Simulation summary

baddeleyite-type hafnium(IV) oxide, Ca(Hf)–F(O) center; DFT-HSE06 (remark: the host may rearrange around Ca_Hf–F_O(+1); the host may rearrange around Ca_Hf(0)); binding energy (positive if they attract) (Ca_Hf(0) + F_O(+1) → Ca_Hf–F_O(+1)): 0.47 eV